Formula  Space group  Method  Compression modulus [GPa]
Mn3Nb2Ge  P6_3/mmc  r2SCAN  133
TiGeO4  I4_1/a  MACE-MPA-0 (machine-learned potential)  173